First-principles data

Crystal	Space group	Functional	Formation energy [eV/atom]
LiGeON	Pnma	r2SCAN	-1.3